Simulation summary

PaUZn2 intermetallic (space group No. 216) was studied in GGA-PBE, where its density equals 12.27 g/cm³, its energy above competing phases equals 482 meV/atom, its cohesive energy equals 3.46 eV/atom and its states at Fermi level equals 1.67 per eV per atom.

Within r²SCAN, half-Heusler SnPtHf is found to have a density of 12.84 g/cm³ and an energy above competing phases of -227 meV/atom.

the silver copper chloride AgCuCl2 (space group No. 122) was studied in GGA-PBE, where its density equals 4.28 g/cm³, its energy above competing phases equals 24 meV/atom and its cohesive energy equals 2.67 eV/atom.

Within r2SCAN+D4, O (space group No. 148) is found to have a density of 2.15 g/cm³ and an energy above competing phases of 623 meV/atom. Measurements on O (solid) find a density of 1.568 g/cm³ (0 K).